## a shorted capacitor of polar (Pca21) Hf0.5Zr0.5O2 (001) on Ti-ended TiN(111) and under Ir(111), 8 cation planes thick, ordered alloy, rock-salt TiN and fcc Ir strained to fit the film, abrupt single-domain model, polarization counted from cubic fluorite
RPBE on r²SCAN+rVV10 geometries results
remark: not checked against measurements; the top electrode is strained by up to 6.9%
ΦBn(P↑) − ΦBn(P↓), averaged over both interfaces: 0.71 eV
[E(P↑) − E(P↓)]/A: -1.61 J m⁻²